DFT results

Formula; Symmetry; Case; Functional; Remark; Average electron effective mass [m_e]
LaInS2; #166; at 1 GPa; TM; -; 1.04
CrMn2Br6; C2/m; -; r²SCAN+rVV10; doubtful; 1.96
Tl2VSCl5; #107; -; GGA-PBEsol; -; 1.39
SrB2O3F2; #157; -; LDA; -; 0.51